Computed values

Calculations on the N-Ga pair (N_O–Ga_i) in beta-Ga2O3 (C2/m, monoclinic) (charge +1, spin 1/2, on the O site with 3 Ga at a mean 1.87 Å, about Cs symmetry, nucleus: O with 4 Ga at 1.89 to 2.18 Å, 3.06 Å from the atom with the most spin) with r²SCAN on HSE06 geometries (remark: this charge is never the stable one; in a test radical the isotropic part was over 25% off the all-electron value) yield a ¹⁷O isotropic hyperfine coupling constant of -69.3 MHz and an A_dip(¹⁷O) (A∥ = A_iso + 2A_dip) of -8.57 MHz. Calculations on the step Al(CH3CH(CH2)CH3)2(EtCp)* ⟶ Al(CH3CH(CH2)CH3)2* + (EtCp)* over Al-terminated NiAl(100) with RPBE//rev-vdW-DF2 (remark: the path may not begin at the reactant's pose; further bonds break past the saddle) yield an apparent activation energy relative to the gas-phase reactant of 0.03 eV. With DFT-PBEsol, we obtain for the 1/2⟨111⟩ screw dislocation in Mo (Im-3m) (Burgers vector 1/2⟨111⟩, line along ⟨111⟩, dipole array with cores 24 Å apart) (remark: not checked against measurements) an Ec at r0 = b of 0.453 eV/Å and an excess volume per unit length, ΔV/L of 2.0 Å³/Å. Calculations on the band of the bend of OH bonded to Si (mixed with the motion of the slab's own bonds; the lower in wavenumber of 2 such; one mode per cell) at the reacting site before the step O-H* + SiPh(OMe)3 → O-SiPh(OMe)2* + MeOH on a-SiO2 with 4.1 surface OH sites per nm² (1.5 nm² cell) with r²SCAN+rVV10 (remark: not checked against measurements; one small patch, and a learned potential made the glass; less sure, as it couples to atoms that were held) yield an infrared intensity I⊥ (per cell, field perpendicular to the surface plane) of 20 km/mol.